DFT results

BaLaCuTe2Se (Cmcm), free carriers (electrons) by r2SCAN+SOC (remark: The undoped crystal's own electrons and holes change the coefficient by 10 μV/K or more up to 10¹⁸ per cm³ at 900 K, and the second set's often at heavier doping and lower temperature too. Those values hang on the gap, and on giving electrons and holes the same relaxation time. r2SCAN usually makes a gap too narrow. HSE06 gives these bands a gap of 1.22 eV) => Seebeck coefficient at 300 K (doping 1e+18 per cm³) -421 μV/K, Seebeck coefficient at 300 K (doping 1e+19 per cm³) -229 μV/K, Seebeck coefficient at 300 K (doping 1e+20 per cm³) -77 μV/K
Ge2SiS6 (Ibam), hole carriers by HSE06+SOC => Seebeck coefficient at 300 K (doping 1e+18 per cm³) 576 μV/K, Seebeck coefficient at 300 K (doping 1e+19 per cm³) 379 μV/K, Seebeck coefficient at 300 K (doping 1e+20 per cm³) 191 μV/K, Seebeck coefficient at 300 K (doping 1e+21 per cm³) 60 μV/K